Calculated properties

Crystal  System  Theory  Distance from Ru to P (the 4 nearest P) [Å]  Stretching force constant between Ru and P (the 4 nearest P) [eV/Å²]
zinc-blende InP  Ru substitutional on In (RuIn), defect charge of +1  r2SCAN  2.29  8.7